First-principles data

compound  space group  system  method  remark  result
B₃N₂P  P3m1  neutral boron monovacancy (next to 3 N), 24-atom host supercell  optB86b-vdW  -  average DOS within approximately ±0.4 eV of the Fermi level 0.202 states/eV per atom
Hf  Cmcm  -  DFT (PBE)  -  average DOS within approximately ±0.4 eV of the Fermi level 0.908 states/eV per atom; free-carrier plasma energy averaged over all directions 4.153 eV; direction-averaged resistivity scaling figure of merit (ρ0λ) 13.90 10⁻¹⁶ Ω m²
PtLiF₆  R3̄  neutral antisite platinum on the lithium sublattice, 32-atom host supercell  DFT (PBEsol)  -  average DOS within approximately ±0.4 eV of the Fermi level 0.529 states/eV per atom
AlNiCo₂  I4/mmm  -  DFT (PBE)  -  average DOS within approximately ±0.4 eV of the Fermi level 1.131 states/eV per atom; spin polarization around the Fermi energy -66.06 %; largest on-site spin moment 1.390 μ_B
NbTa₂VO₈  Cmm2  neutral oxygen monovacancy (site 2 of 4), 24-atom host supercell  DFT (PBE)  -  average DOS within approximately ±0.4 eV of the Fermi level 0.434 states/eV per atom; spin polarization around the Fermi energy 35.59 %; cell spin magnetic moment 5.927 μ_B; largest on-site spin moment 2.212 μ_B
NaLiPt4  F-43m  -  revPBE  doubtful  average DOS within approximately ±0.4 eV of the Fermi level 0.399 states/eV per atom
Au3Li  Pm-3m  -  DFT (PBE)  doubtful  average DOS within approximately ±0.4 eV of the Fermi level 0.249 states/eV per atom
Sn3Hf3S6Te4Se2  P3  -  PBE+D3(BJ)  -  average DOS within approximately ±0.4 eV of the Fermi level 0.192 states/eV per atom; mixing energy relative to SnHfS₂Se₂ and SnHfS₂Te₂ in the P3m1 structure 3.947 meV per atom